crystal, space group, method, result, experiment
monoclinic CsCuPTeSe2, P2_1/c, DFT (r2SCAN), density ρ 4.56 g/cm3; energy relative to the most stable decomposition products 29 meV/atom; cohesive energy 3.10 eV/atom, -
monoclinic NaMg5CdInO8, Pm, DFT (r2SCAN), density ρ 3.94 g/cm3; energy relative to the most stable decomposition products 170 meV/atom; cohesive energy 4.56 eV/atom, -
Si3As4, I-42m, r2SCAN+rVV10, density ρ 4.23 g/cm3; energy relative to the most stable decomposition products 53 meV/atom; cohesive energy 3.87 eV/atom, -
rhombohedral InSn2Sb, R3m, DFT (r2SCAN), density ρ 5.56 g/cm3; energy relative to the most stable decomposition products 25 meV/atom; cohesive energy 2.97 eV/atom; electronic density of states at the Fermi level N(EF) 0.00 per eV per atom, -
HfZrO4, Cmmm, DFT (r2SCAN), density ρ 7.26 g/cm3; cohesive energy 7.62 eV/atom, -
Mg2HfAlB8, P6/mmm, DFT (r2SCAN), density ρ 5.02 g/cm3; energy relative to the most stable decomposition products 20 meV/atom; cohesive energy 5.63 eV/atom; electronic density of states at the Fermi level N(EF) 0.14 per eV per atom, -
Mo2GaC MAX phase, P63/mmc, DFT (PBEsol), density ρ 8.73 g/cm3; energy relative to the most stable decomposition products 17 meV/atom; electronic density of states at the Fermi level N(EF) 0.56 per eV per atom, density 8.79 g/cm³ (theoretical density from lattice parameters)
CsRbGa2O4, Pbca, r2SCAN+rVV10, density ρ 5.21 g/cm3; energy relative to the most stable decomposition products 2 meV/atom; cohesive energy 4.41 eV/atom, -
rhombohedral SnBi4As3, R3m, DFT (r2SCAN), density ρ 7.84 g/cm3; energy relative to the most stable decomposition products 76 meV/atom; cohesive energy 2.58 eV/atom; electronic density of states at the Fermi level N(EF) 0.24 per eV per atom, -
NbBO4, I41/amd, DFT (r2SCAN), density ρ 5.23 g/cm3; energy relative to the most stable decomposition products -53 meV/atom; cohesive energy 6.80 eV/atom, "density 5.27 g/cm³ (zircon type, X-ray density)"
tetragonal CaO2, I4_1/acd, r2SCAN+rVV10, density ρ 3.19 g/cm3; energy relative to the most stable decomposition products 45 meV/atom; cohesive energy 4.82 eV/atom, CaO2 (I4/mmm): density 3.23 g/cm³
cubic Sc6Fe16Ga7As, Fm-3m, DFT (r2SCAN), density ρ 6.45 g/cm3; cohesive energy 4.32 eV/atom; electronic density of states at the Fermi level N(EF) 0.49 per eV per atom, -
monoclinic Sr2HfTaO6, P2_1/c, r2SCAN+rVV10, density ρ 7.91 g/cm3; energy relative to the most stable decomposition products 60 meV/atom; cohesive energy 7.02 eV/atom; electronic density of states at the Fermi level N(EF) 0.22 per eV per atom, -
tetragonal ThIrPd2, P4/mmm, DFT (PBEsol), density ρ 14.98 g/cm3; energy relative to the most stable decomposition products 27 meV/atom; electronic density of states at the Fermi level N(EF) 0.56 per eV per atom, -
MnHf4S8, F-43m, r2SCAN+rVV10, density ρ 6.10 g/cm3; energy relative to the most stable decomposition products 16 meV/atom; cohesive energy 5.89 eV/atom; electronic density of states at the Fermi level N(EF) 0.46 per eV per atom, -
Zn4In2O7, P63/mmc, r2SCAN+rVV10, density ρ 6.16 g/cm3; energy relative to the most stable decomposition products 82 meV/atom; cohesive energy 4.14 eV/atom, -